Simulation summary

compound & space group & functional & result & observed \\
\hline
LiMn3O6 & P2/m & r2SCAN+U & heat of formation -1.96 eV atom⁻¹ & - \\
Nb(BO$_3$)(TeO$_3$) & P2$_1$ & HSE06 hybrid DFT & magnetization M 0.00 Bohr magnetons per atom & - \\
manganese oxide (Mn$_4$O$_5$) & P2$_1$/m & r2SCAN meta-GGA & heat of formation -2.00 eV atom⁻¹ & - \\
hafnium tantalum germanide (HfTaGe) & P4/nmm & r2SCAN meta-GGA & V/N 18.2 Å³/atom & - \\
CoIrSe$_2$Br$_4$ & Fdd2 & r2SCAN+rVV10 & V/N 23.9 Å³/atom & - \\
Th$_7$C$_3$O$_2$ & Immm & r2SCAN meta-GGA & B$_0$ 86 GPa & - \\
lithium aluminum phosphide (Li$_3$AlP$_2$) & Ibam & r2SCAN meta-GGA & magnetization M 0.00 Bohr magnetons per atom & - \\
Ca2Cr5O10 & P-1 & r2SCAN+U & largest atomic magnetic moment 2.35 μ_B; μ$_{0M}$ 0.00 T; energy gain of the FM state over the most stable alternative spin configuration -6.8 meV per magnetic atom & - \\
Eu$_2$PO$_3$N & P-3m1 & r2SCAN+rVV10 & magnetization M 2.00 Bohr magnetons per atom & - \\
KSiBO$_4$ & R3 & r2SCAN meta-GGA & V/N 12.2 Å³/atom & - \\
ZrInGeTe & P4/nmm & r2SCAN meta-GGA & shear modulus 42 GPa; Young's modulus 103 GPa & - \\
actinium platinum antimonide (AcPtSb) & P6$_3$mc & r2SCAN+rVV10 & heat of formation -1.25 eV atom⁻¹ & - \\
AcMnO3 & Imma & r2SCAN+U & D$_{calc}$ 8.70 g cm⁻³; E$_{hull}$ (compound itself excluded from the hull) -68 meV/atom; DOS at E$_F$ 0.09 per eV per atom & - \\
Cs$_2$SbCl$_6$ & Fm-3m & r2SCAN+rVV10 & V/N 30.3 Å³/atom & - \\
intermetallic Sr$_3$La$_2$Sn$_3$ & Cmcm & r2SCAN meta-GGA & D$_{calc}$ 5.02 g cm⁻³; crystal binding energy relative to isolated atoms 3.66 eV atom⁻¹; DOS at E$_F$ 0.08 per eV per atom & - \\
Na$_6$O(SeO$_4$)$_2$ & Fm-3m & r2SCAN meta-GGA & heat of formation -1.47 eV atom⁻¹ & - \\
lead lanthanum fluoride (Pb$_2$LaF$_7$) & P3m1 & HSE06 hybrid DFT & calculated minimum vertical gap between the valence and conduction bands 5.98 eV; D$_{calc}$ 7.26 g cm⁻³; E$_{hull}$ (compound itself excluded from the hull) 50 meV/atom & - \\
CePd4Al8 & I4/mmm & DFT (PBE) & heat of formation -0.69 eV atom⁻¹ & - \\
orthorhombic YMnO3 & Pnma & r2SCAN+U & D$_{calc}$ 5.60 g cm⁻³; E$_{hull}$ (compound itself excluded from the hull) 7 meV/atom & YMnO3 (hexagonal, P63cm): density 5.14 g/cm³ (single crystal) \\
MgTiV2N4 & Pmma & r2SCAN meta-GGA & D$_{calc}$ 5.37 g cm⁻³; crystal binding energy relative to isolated atoms 5.81 eV atom⁻¹; DOS at E$_F$ 0.03 per eV per atom & - \\
CuCoMnSe4 & Imma & r2SCAN meta-GGA & heat of formation -0.49 eV atom⁻¹ & - \\
cesium silver telluride (CsAgTe) & P6$_3$/mmc & HSE06 hybrid DFT & calculated minimum vertical gap between the valence and conduction bands 1.47 eV & - \\
gadolinium ruthenium germanide (Gd$_2$RuGe$_2$) & C2/m & r2SCAN meta-GGA & V/N 21.1 Å³/atom & - \\
nickel ruthenium chloride (NiRuCl$_6$) & R-3 & r2SCAN+U & magnetization M 0.00 Bohr magnetons per atom & - \\